Calculated properties

Task: estimate the HSE06 on r²SCAN geometries result for a Ga atom (bonded to 4 O; 3.33 Å from the defect) at interstitial H (charge -1; as H on metal; nearest metals Ga at 1.6 Å, Ga at 2.1 Å, Zn at 3.3 Å, In at 3.3 Å and Ga at 3.3 Å) in glassy InGaZnO₄ (remark: such values missed their lab check; a learned potential made the glass; usually not the lowest form at this charge).
Answer: ⁷¹Ga quadrupolar coupling constant C_Q 11.7 MHz